The (11-20) surface of KCuTe (P63/mmc) (4.4 Å film) was studied in HSE06, where its mean nearest-neighbor separation equals 2.685 angstrom, its geometric slab thickness excluding atomic radii equals 2.812 angstrom and its minimum nearest-neighbour distance equals 2.439 angstrom.
a Ni2CoSe4(010) slab (C2/m, No. 12) (d_slab = 7.2 Å) was studied in r2SCAN, where its mean nearest-neighbor separation equals 2.291 angstrom, its geometric slab thickness excluding atomic radii equals 5.751 angstrom and its minimum nearest-neighbour distance equals 2.224 angstrom.
a Sc4SiPS2(100) slab (I-4m2, No. 119) (d_slab = 7.9 Å) was studied in r2SCAN, where its mean nearest-neighbor separation equals 2.589 angstrom, its geometric slab thickness excluding atomic radii equals 5.603 angstrom and its minimum nearest-neighbour distance equals 2.512 angstrom.
an AgAuMg2(110) slab (Fm-3m, No. 225) (d_slab = 6.9 Å) was studied in r2SCAN, where its mean nearest-neighbor separation equals 2.788 angstrom, its geometric slab thickness excluding atomic radii equals 4.699 angstrom and its minimum nearest-neighbour distance equals 2.722 angstrom.
Within r2SCAN, an Y2NBi(100) slab (P4/nmm, No. 129) (d_slab = 11.3 Å) is found to have a mean nearest-neighbor separation of 2.470 angstrom, a geometric slab thickness excluding atomic radii of 9.386 angstrom and a minimum nearest-neighbour distance of 2.138 angstrom.
The (10-10) surface of ScAg2InO4 (P-3m1) (11.2 Å film) was studied in HSE06, where its mean nearest-neighbor separation equals 2.072 angstrom, its geometric slab thickness excluding atomic radii equals 10.46 angstrom and its minimum nearest-neighbour distance equals 2.012 angstrom.
Within r2SCAN, a Zr6B2CS3(100) slab (C2/m, No. 12) (d_slab = 7.5 Å) is found to have a mean nearest-neighbor separation of 2.391 angstrom, a geometric slab thickness excluding atomic radii of 5.555 angstrom and a minimum nearest-neighbour distance of 2.244 angstrom.
Within PBEsol, a (101)-cut slab of AuFe2Zr3 (thickness t ≈ 9 Å (ordered-cell indices), Co substitution at the outermost Fe sites) is found to have a mean nearest-neighbor separation of 2.626 angstrom, a thickness t measured between outermost atomic centres of 7.364 angstrom and a substituent–host nearest-neighbor distance in the film of 2.458 angstrom.
Within r2SCAN, the (10-10) surface of Ta2RuN3 (P-62m) (17.7 Å film) is found to have a mean nearest-neighbor separation of 2.037 angstrom, a geometric slab thickness excluding atomic radii of 16.98 angstrom and a minimum nearest-neighbour distance of 1.943 angstrom.
The (010) surface of AgInZrTe3 (P21/m) (8.2 Å film) was studied in PBEsol, where its mean nearest-neighbor separation equals 2.799 angstrom, its geometric slab thickness excluding atomic radii equals 7.283 angstrom and its minimum nearest-neighbour distance equals 2.696 angstrom.
Within r2SCAN, the (100) surface of Ti2PdNi2 (P4/mbm) (13.5 Å film) is found to have a mean nearest-neighbor separation of 2.467 angstrom, a geometric slab thickness excluding atomic radii of 12.05 angstrom and a minimum nearest-neighbour distance of 2.362 angstrom.
Within PBEsol, a (110) film of Co2ZnSi (about 11 Å thick (on the ordered crystal's own axes), with Ir for the outermost Co) is found to have a mean nearest-neighbor separation of 2.379 angstrom, a thickness t measured between outermost atomic centres of 10.92 angstrom and a substituent–host nearest-neighbor distance in the film of 2.385 angstrom.
a Ga2ZnAu2(0001) slab (P-3m1, No. 164) (d_slab = 15.8 Å) was studied in r2SCAN, where its mean nearest-neighbor separation equals 2.637 angstrom, its geometric slab thickness excluding atomic radii equals 14.35 angstrom and its minimum nearest-neighbour distance equals 2.591 angstrom.
Within r2SCAN, the (11-20) surface of dihafnium sulfide (Hf2S) (P-3m1, No. 164) (d_slab = 6.8 Å) is found to have a mean nearest-neighbor separation of 2.535 angstrom, a geometric slab thickness excluding atomic radii of 5.679 angstrom and a minimum nearest-neighbour distance of 2.489 angstrom.
a Zn4PtY5(101) slab (P4/mmm, No. 123) (d_slab = 13.8 Å) was studied in r2SCAN, where its mean nearest-neighbor separation equals 2.921 angstrom, its geometric slab thickness excluding atomic radii equals 13.16 angstrom and its minimum nearest-neighbour distance equals 2.734 angstrom.
Within r2SCAN, an InPt2Sr2(010) slab (C2/c, No. 15) (d_slab = 11.9 Å) is found to have a mean nearest-neighbor separation of 2.813 angstrom, a geometric slab thickness excluding atomic radii of 10.71 angstrom and a minimum nearest-neighbour distance of 2.637 angstrom.
Within PBEsol, a (0001) film of VSn2 (about 7 Å thick, with Al for the outermost Sn) (remark: doubtful) is found to have a mean nearest-neighbor separation of 2.745 angstrom, a thickness t measured between outermost atomic centres of 4.678 angstrom and a substituent–host nearest-neighbor distance in the film of 2.767 angstrom.
The (100) surface of disodium cyanamide (Na2CN2) (C2/m, No. 12) (d_slab = 11.8 Å) was studied in HSE06, where its mean nearest-neighbor separation equals 1.699 angstrom, its geometric slab thickness excluding atomic radii equals 11.05 angstrom and its minimum nearest-neighbour distance equals 1.226 angstrom.
Within r2SCAN, a VZr4N4(101) slab (I4/m, No. 87) (d_slab = 7.6 Å) is found to have a mean nearest-neighbor separation of 2.092 angstrom, a geometric slab thickness excluding atomic radii of 6.668 angstrom and a minimum nearest-neighbour distance of 2.019 angstrom.
Within HSE06, a CdNaRbO2(001) slab (C2/c, No. 15) (d_slab = 7.2 Å) is found to have a mean nearest-neighbor separation of 2.252 angstrom, a geometric slab thickness excluding atomic radii of 5.990 angstrom and a minimum nearest-neighbour distance of 2.012 angstrom.
a BiLuO2(11-20) slab (R-3m, No. 166) (d_slab = 6.8 Å) was studied in r2SCAN, where its mean nearest-neighbor separation equals 2.173 angstrom, its geometric slab thickness excluding atomic radii equals 4.856 angstrom and its minimum nearest-neighbour distance equals 2.089 angstrom.
Within PBEsol, a (100)-cut slab of BiMgCa (thickness t ≈ 9 Å (ordered-cell indices), La substitution at the outermost Ca sites) is found to have a mean nearest-neighbor separation of 3.161 angstrom, a thickness t measured between outermost atomic centres of 6.856 angstrom and a substituent–host nearest-neighbor distance in the film of 3.205 angstrom.
Within PBEsol, a GaInTe2(101) slab (I4/mcm, No. 140) (d_slab = 13.0 Å) is found to have a mean nearest-neighbor separation of 2.749 angstrom, a geometric slab thickness excluding atomic radii of 11.61 angstrom and a minimum nearest-neighbour distance of 2.488 angstrom.
Within HSE06, a VMgO3(110) slab (Cmcm, No. 63) (d_slab = 14.0 Å) is found to have a mean nearest-neighbor separation of 1.787 angstrom, a geometric slab thickness excluding atomic radii of 12.64 angstrom and a minimum nearest-neighbour distance of 1.631 angstrom.